LaNiRuGe2 [I-4m2], neutral Ni-on-Ru antisite, 25-atom cell, from the pure elements
functional: HSE
remark: doubtful: it includes the strain energy of another functional's geometry
formation energy: 0.30 eV

Al2GaSc2N5 [R-3m], Al_{Ga}^× defect, 40-atom cell, μi = μi(pure element)
functional: r²SCAN
formation energy: -2.42 eV

AgPdSrBa [F-43m], v_{Sr}^× defect, 32-atom cell, μi = μi(pure element)
functional: SOGGA
formation energy: 1.77 eV

Au4Pt5 [I4/mmm], v_{Pt}^× defect (next to 6 Au and 6 Pt), 27-atom cell, Pt-rich growth conditions
functional: r²SCAN
formation energy: 0.68 eV

AlAu2Pd3 [C2/m], v_{Al}^× defect, 36-atom cell, μi = μi(pure element)
functional: PET-OMat-S (machine-learned potential)
formation energy: 3.02 eV

AlGa4CuTe8 [P-42m], Te_{i}^× defect, 28-atom cell, μi = μi(pure element)
functional: HSE
remark: doubtful: it includes the strain energy of another functional's geometry
formation energy: 2.43 eV

Co8WNb2Ta [P3m1], v_{Nb}^× defect (next to 12 Co, 1 Nb and 3 Ta), 36-atom cell, μi = μi(pure element)
functional: GGA-PBEsol
remark: doubtful: the cells may be in different spin or electronic states, so their differences needn't come from the stated change
formation energy: 2.87 eV

TbC3O6H3 [R3m], v_{O}^× defect (3-fold site), 26-atom cell, μi = μi(pure element)
functional: GGA-PBEsol
formation energy: 5.34 eV

Co2AgCu2Al5 [Cm], neutral Cu interstitial, 30-atom cell, from the pure elements
functional: TM
remark: doubtful: it includes the strain energy of another functional's geometry
formation energy: -0.30 eV

Ga3In4P2As5 [R3m], v_{In}^× defect (site 3 of 4), 42-atom cell, μi = μi(pure element)
functional: r²SCAN+D4
remark: doubtful: it includes the strain energy of another functional's geometry
formation energy: 3.37 eV

CrNiGe [Cmcm], neutral Ni vacancy, 24-atom cell, from the pure elements
functional: GGA-PBEsol
formation energy: 0.89 eV

ordered Mg0.25Zn0.75Cu [P4/mmm], v_{Zn}^× defect (site 3 of 3), 32-atom cell, μi = μi(pure element)
functional: r²SCAN
formation energy: 1.28 eV

ordered NaBr0.25I0.75 [Pm-3m], Na_{Br}^× defect, 32-atom cell, μi = μi(pure element)
functional: r²SCAN
formation energy: 4.98 eV

Al2Zn2MgBa [P-3m1], v_{Al}^× defect, 24-atom cell, μi = μi(pure element)
functional: r²SCAN+D3(BJ)+SOC
remark: doubtful
formation energy: 0.81 eV

ZnCuAgY3Mg3 [P-6], Cu_{Mg}^× defect, 27-atom cell, μi = μi(pure element)
functional: GGA-PBEsol
formation energy: 0.38 eV

YIn7 [Fm-3m], neutral O interstitial, 32-atom cell, Y-rich
functional: HSE
remark: doubtful: it includes the strain energy of another functional's geometry
formation energy: -2.30 eV